First-principles data

1. TiPdNiAl [F-43m]: PBEsol formation energy -0.7 eV atom⁻¹
2. HfSe2Te2Ti [Cm]: r²SCAN+D3(BJ) formation energy -1.2 eV atom⁻¹
3. LaO4V [P4/nbm]: r²SCAN+rVV10 formation energy -3.3 eV atom⁻¹
4. Pb2ClF5 [I4mm]: r2SCAN formation energy -2.1 eV atom⁻¹
5. Au2Ba3In7 [R-3m]: LDA (remark: doubtful: it includes the strain energy of another functional's geometry) formation energy -0.5 eV atom⁻¹
6. Ca2GeZn3 [Pmc21]: PBEsol formation energy -0.4 eV atom⁻¹
7. Br3FrRb2 [P-3m1]: PET-MAD-S 1.6 (machine-learned potential) formation energy -2.0 eV atom⁻¹
8. CdZnO2 [Pna21]: vdW-DF-cx (remark: doubtful: it includes the strain energy of another functional's geometry) formation energy -1.3 eV atom⁻¹
9. MoNi3Ru4 [Pmm2]: r²SCAN+rVV10 formation energy 0.1 eV atom⁻¹
10. MgPb2SSe2 [P3m1]: SCAN+rVV10 (remark: doubtful: it includes the strain energy of another functional's geometry) formation energy -0.8 eV atom⁻¹
11. Al3Co4Ga5 [P-43m]: BEEF-vdW formation energy -0.2 eV atom⁻¹
12. Ge2N2S [Cmc21]: optB88-vdW (remark: doubtful: it includes the strain energy of another functional's geometry) formation energy -0.2 eV atom⁻¹